With a collision-limit estimate on CCSD(T)//PBE0-D3(BJ), we obtain for the gas-phase reaction SiMe3(NH2) → SiMe2(NH2) + Me (remark: not checked against measurements) an upper limit of log10 k∞ (k∞ in s⁻¹) at 200 °C of -23.5, an upper limit of log10 k∞ (k∞ in s⁻¹) at 300 °C of -16.2 and an upper limit of log10 k∞ (k∞ in s⁻¹) at 400 °C of -11.1.

Calculations on the gas-phase reaction InI2 → InI + I with a collision-limit estimate on CCSD(T)//PBE0-D3(BJ) (remark: not checked against measurements) yield an upper limit of log10 k∞ (k∞ in s⁻¹) at 200 °C of 5.5, an upper limit of log10 k∞ (k∞ in s⁻¹) at 300 °C of 7.2 and an upper limit of log10 k∞ (k∞ in s⁻¹) at 400 °C of 8.3.